We ran DFT-HSE06 on an O vacancy with added NH near the interface of orthorhombic Hf0.5Zr0.5O2(100) on amorphous Al2O3 (0.0 Å into the amorphous Al2O3 from interface 1) (remark: one site in one model; not checked against measurements) and found that its E$_{B}$ vs. free NH radical, positive if bound, constant charge 0 is 6.51 eV and its binding energy (positive if bound) relative to a free NH radical (Fermi level at the CBM of orthorhombic Hf0.5Zr0.5O2) is 6.24 eV.